Calculated properties

amorphous SiO<sub>2</sub> with a surface OH density of 4.1 nm⁻², band of the bend of OH bonded to Si (mixed with the rock of CH3 bonded to N; antisymmetric N-C stretch of CH3 bonded to N; the higher in wavenumber of 2 such; one mode per cell) at the reacting site before the step O-H* + O-SiMe2(NMe2)* → (O)2SiMe2* + HNMe2 (earlier: SiMe2(NMe2)2 binds at O-H and loses NMe2 as HNMe2), slab model with a cell area of 1.5 nm² / rev-vdW-DF2 (remark: such values missed their lab check in r2SCAN+rVV10; one small patch, and a learned potential made the glass) / harmonic vibrational frequency 1119 cm^-1